Computed values

B2GP-PLYP-D3(BJ)//ωB97X-D3(BJ) run on gaseous Cr(PF3)3⁻, sextet, anion of: tris(trifluorophosphine)chromium (remark: a ground state's spin is unsure) finished: electronic energy of the doublet relative to the sextet = -0.05 eV, electronic energy of the quartet relative to the sextet = 0.24 eV